Simulation summary

Compound & Symmetry & Functional & Result \\
\hline
magnesium cobalt rhodium antimonide (Mg$_{2}$CoRhSb$_{2}$) & Ibam, no. 72 & r²SCAN & computed energy gap 0.0 eV \\
gadolinium cadmium aluminum sulfide (Gd$_{3}$CdAlS$_{7}$) & P6$_{3}$, no. 173 & r²SCAN & 5d-projected electron count per Gd site in the occupied bands 1.7; 4f-projected electron count per Gd site in the occupied bands 7.1; band center ε_4f − E$_{VBM}$ of occupied Gd states -4.46 eV; 4d-projected electron count per Cd site in the occupied bands 10; band center ε_4d − E$_{VBM}$ of occupied Cd states -7.94 eV; 3p-projected electron count per Al site in the occupied bands 1.6 \\
palladium arsenide (Pd$_{13}$As$_{2}$) & P$\bar{1}$, no. 2 & r²SCAN & average QTAIM charge of Pd -0.05 e; average QTAIM charge of As 0.33 e \\
C$_{6}$H$_{9}$NO$_{4}$ & P2$_{1}$2$_{1}$2$_{1}$, no. 19 & r²SCAN+rVV10 & electron effective mass m$_{e}$* along the a direction 2.0 mₑ; conduction-band effective mass along c 6.1 mₑ; b-axis electron effective mass 13 mₑ \\